TiSi4C5 (Cm)
functional: DFT (PBEsol)
volume: 10.8 Å³/atom

CaPbS2 (R-3m)
functional: r2SCAN+rVV10+SOC
volume: 24.7 Å³/atom